PET-MAD-S 1.6 (machine-learned potential) run on ZnCdSeTe (space group P1, no. 1), substitutional copper on the zinc site (Cu_Zn) (next to 1 Se and 3 Te), sublattice concentration 1/6 finished: substitutional energy = 1.20 eV
MACE-MPA-0 (machine-learned potential) run on lutetium tantalate (space group P2/c, no. 13), substitutional titanium on the tantalum site (Ti_Ta), sublattice concentration 1/4 finished: substitutional energy = 1.42 eV
RPBE run on mercury aluminum sulfide Hg₃Al₂S₆ (space group R3, no. 146), substitutional magnesium on the aluminum site (Mg_Al) (site 1 of 2), sublattice concentration 1/6 (remark: doubtful: it includes the strain energy of another functional's geometry) finished: substitutional energy = 0.67 eV
LDA run on WSiC2 (space group P3m1), Ga substituting for Si (site 2 of 2), 1 in 8 (remark: doubtful: it includes the strain energy of another functional's geometry) finished: substitutional energy = 1.60 eV
PBE run on WSSe (space group P-3m1, no. 164), substitutional arsenic on the sulfur site (As_S), +1.5% biaxial strain in the (0001) plane (indexed on the ordered cell), 1 in 8 (remark: doubtful: it includes the strain energy of another functional's geometry) finished: substitutional energy = 1.87 eV
PBE run on WC-type tantalum carbide, substitutional oxygen on the carbon site (O_C), sublattice concentration 1/18 finished: substitutional energy = -4.05 eV
PET-OMat-S (machine-learned potential) run on SiGe (space group P3m1, no. 156), substitutional antimony on the germanium site (Sb_Ge) (site 5 of 6), sublattice concentration 1/18 finished: substitutional energy = 0.77 eV
PBEsol run on TaSi2 (space group P3212), Al substituting for Si, 1 in 18 finished: substitutional energy = 0.31 eV
MACE-MPA-0 (machine-learned potential) run on Sc₃BIn (space group R-3m, no. 166), substitutional carbon on the boron site (C_B), sublattice concentration 1/7 finished: substitutional energy = -1.38 eV
PBEsol run on rhodium iridium oxide RhIr₃O₈ (space group Cmmm, no. 65), substitutional nitrogen on the oxygen site (N_O) (site 2 of 3), sublattice concentration 1/16 finished: substitutional energy = 1.79 eV
MACE-MPA-0 (machine-learned potential) run on AlGaGeO₅ (space group Pc, no. 7), substitutional cadmium on the gallium site (Cd_Ga) (6-fold site), sublattice concentration 1/4 finished: substitutional energy = 3.21 eV
PET-OMat-S (machine-learned potential) run on CuBrI (space group P-4m2), S substituting for Br, 1 in 8 (remark: doubtful: it includes the strain energy of another functional's geometry) finished: substitutional energy = 1.51 eV
revPBE run on ScTaO4 (space group I-4m2), N substituting for O (next to 1 Sc and 2 Ta), 1 in 20 (remark: doubtful: it includes the strain energy of another functional's geometry) finished: substitutional energy = 4.68 eV
PBEsol run on Sn₂Si₃C₅ (space group R3m, no. 160), substitutional boron on the silicon site (B_Si) (site 2 of 3), sublattice concentration 1/9 finished: substitutional energy = 2.59 eV
PBEsol run on tetragonal strontium nickel molybdate, substitutional indium on the nickel site (In_Ni), sublattice concentration 1/4 (remark: doubtful) finished: substitutional energy = -1.06 eV
MACE-MPA-0 (machine-learned potential) run on thorium copper silicide ThCu₂Si₂ (space group I4/mmm, no. 139), substitutional strontium on the thorium site (Sr_Th), sublattice concentration 1/5 finished: substitutional energy = 1.10 eV
r2SCAN run on Ge7Si5 (space group P3m1), B substituting for Si (site 1 of 5), 1 in 15 (remark: doubtful) finished: substitutional energy = 0.85 eV
PBE+rVV10L run on Ge₂Si₃ (space group C2/m, no. 12), substitutional phosphorus on the silicon site (P_Si) (site 2 of 3), sublattice concentration 1/18 (remark: doubtful: it includes the strain energy of another functional's geometry) finished: substitutional energy = 0.35 eV
rev-vdW-DF2 run on Pt3TeSe5 (space group P31m), Ga substituting for Pt, 1 in 9 finished: substitutional energy = 0.06 eV
MACE-MPA-0 (machine-learned potential) run on rubidium copper sulfide RbCu₄S₃ (space group P4/mmm, no. 123), substitutional phosphorus on the sulfur site (P_S) (8-fold site), sublattice concentration 1/12 finished: substitutional energy = -0.25 eV
PW91 run on CZTS (space group I-4, no. 82), substitutional gallium on the tin site (Ga_Sn), sublattice concentration 1/4 (remark: doubtful: it includes the strain energy of another functional's geometry) finished: substitutional energy = -0.65 eV
rSCAN run on GeSi₅ (space group P-1, no. 2), substitutional carbon on the germanium site (C_Ge), sublattice concentration 1/4 (remark: doubtful: it includes the strain energy of another functional's geometry) finished: substitutional energy = 1.74 eV
rSCAN run on barium strontium sulfide Ba₃SrS₄ (space group Pm-3m, no. 221), substitutional magnesium on the strontium site (Mg_Sr), sublattice concentration 1/4 (remark: doubtful: it includes the strain energy of another functional's geometry) finished: substitutional energy = 2.58 eV
r2SCAN+rVV10 run on InAlGaScO₆ (space group R3, no. 146), substitutional lead on the scandium site (Pb_Sc), sublattice concentration 1/4 finished: substitutional energy = 7.81 eV